Computed values

3C-SiC (F-43m, #216) was studied in r²SCAN+rVV10, where its density equals 3.23 g/cm³, its energy above competing phases equals -324 meV/atom and its cohesive energy equals 6.59 eV/atom. In experiments on it, the density is 3.21 g/cm³ (β, cubic, theoretical) and the cohesive energy is 6.34 eV per atom (β (cubic)).
Ti5B6 (Cmmm, #65) was studied in DFT-r2SCAN, where its density equals 4.59 g/cm³, its energy above competing phases equals 3 meV/atom, its cohesive energy equals 6.44 eV/atom and its states at Fermi level equals 0.36 per eV per atom.
Mg5ZnO6 (C2/m, #12) was studied in r²SCAN+U, where its density equals 4.18 g/cm³ and its energy above competing phases equals 15 meV/atom.
Within DFT-r2SCAN, Pd5ZnP (P4/mmm) is found to have a density of 10.13 g/cm³, an energy above competing phases of -13 meV/atom, a cohesive energy of 4.13 eV/atom and a states at Fermi level of 0.30 per eV per atom.
Within rev-vdW-DF2, RbAu3Se2 (P-3m1, #164) is found to have a density of 8.13 g/cm³ and an energy above competing phases of 5 meV/atom.
Within r²SCAN+rVV10, CaY3Ag4 (P4/mmm, #123) is found to have a density of 6.49 g/cm³, an energy above competing phases of 10 meV/atom, a cohesive energy of 3.79 eV/atom and a states at Fermi level of 0.63 per eV per atom.
Within r²SCAN+rVV10, 16H polytype of CdI2 (P63mc, #186) is found to have a density of 5.65 g/cm³, an energy above competing phases of -80 meV/atom and a cohesive energy of 2.12 eV/atom. As measured, CdI2 (phase not stated) has a cohesive energy of 1.82 eV per atom (heats of formation). As measured, CdI2 (α (C6), P-3m1) has a density of 5.67 g/cm³.
Within r²SCAN+U, BaMnF4 (Cmc21, #36) is found to have a density of 4.66 g/cm³ and an energy above competing phases of -5 meV/atom. Experimentally, it has a density of 4.634 g/cm³ (orthorhombic, single crystal, 298 K, X-ray lattice constants).
InTa3O9 (P21/m, #11) was studied in r²SCAN+rVV10, where its density equals 8.60 g/cm³, its energy above competing phases equals 55 meV/atom and its cohesive energy equals 6.97 eV/atom.
Within DFT-r2SCAN, Zn3BeTe4 (I-42m, #121) is found to have a density of 5.51 g/cm³, an energy above competing phases of 7 meV/atom and a cohesive energy of 2.69 eV/atom.
Al5As3Se3 (Cm, #8) was studied in DFT-r2SCAN, where its density equals 3.76 g/cm³, its energy above competing phases equals 16 meV/atom and its cohesive energy equals 3.89 eV/atom.
Within DFT-PBEsol, FeSb4 (C2/m, #12) is found to have a density of 7.37 g/cm³, an energy above competing phases of 74 meV/atom and a states at Fermi level of 0.39 per eV per atom.
Within r²SCAN+rVV10, Ti2VMo2 (I4/mmm) is found to have a density of 7.28 g/cm³, an energy above competing phases of 75 meV/atom, a cohesive energy of 5.38 eV/atom and a states at Fermi level of 1.19 per eV per atom.
Within r²SCAN+D4, enargite-type Cu3PS4 is found to have a density of 4.30 g/cm³ and an energy above competing phases of -71 meV/atom.
Within DFT-r2SCAN, Sm2Rh3Ga9 (Cmcm, #63) is found to have a density of 8.75 g/cm³, an energy above competing phases of -53 meV/atom and a states at Fermi level of 0.29 per eV per atom.
Ca2Pd6As5 (I4/mmm) was studied in DFT-r2SCAN, where its density equals 7.59 g/cm³, its energy above competing phases equals 41 meV/atom, its cohesive energy equals 4.01 eV/atom and its states at Fermi level equals 0.44 per eV per atom.
Within r²SCAN+rVV10, SrMg2Bi2 (P-3m1, #164) is found to have a density of 5.82 g/cm³, an energy above competing phases of -105 meV/atom and a cohesive energy of 2.89 eV/atom.
Sr2PtCu (R3m) was studied in optB86b-vdW, where its density equals 5.78 g/cm³, its energy above competing phases equals 60 meV/atom and its states at Fermi level equals 0.72 per eV per atom.
Within vdW-DF-cx, InSiSe3 (P-31m, #162) is found to have a density of 5.12 g/cm³ and an energy above competing phases of -50 meV/atom.
C54 TiGe2 (Fddd) was studied in DFT-r2SCAN, where its density equals 6.76 g/cm³, its energy above competing phases equals 48 meV/atom, its cohesive energy equals 4.54 eV/atom and its states at Fermi level equals 0.33 per eV per atom. In experiments on it, the density is 6.69 g/cm³ (TiSi2 type, X-ray).
Within DFT-r2SCAN, SrInBi (Pnma, #62) is found to have a density of 6.42 g/cm³, an energy above competing phases of 9 meV/atom, a cohesive energy of 2.88 eV/atom and a states at Fermi level of 0.16 per eV per atom.
Within DFT-r2SCAN, Ni4SnAs3 (Imm2, #44) is found to have a density of 8.16 g/cm³, an energy above competing phases of 11 meV/atom, a cohesive energy of 4.09 eV/atom and a states at Fermi level of 0.41 per eV per atom.
Within DFT-r2SCAN, Y2Ag3 (I4/mmm, #139) is found to have a density of 7.45 g/cm³, an energy above competing phases of 18 meV/atom, a cohesive energy of 3.67 eV/atom and a states at Fermi level of 0.63 per eV per atom.
Within DFT-HSE06, Dy2(SeO4)3 (Pbcn, #60) is found to have a density of 4.01 g/cm³ and an energy above competing phases of -64 meV/atom.